First-principles data

CrPt5P (space group P4/mmm, #123) / DFT-r2SCAN / D(E) averaged from about 0.4 eV below to about 0.4 eV above EF: 0.663 states/eV per atom / spin polarisation near the Fermi level: 63.72 % / largest single-site spin moment (m_max): 3.428 Bohr magnetons
CdZn2SeTe2 (space group I-4m2), (100) surface, 4.3 Å film / PBEsol+D3 / E_surf: 0.4 J m⁻²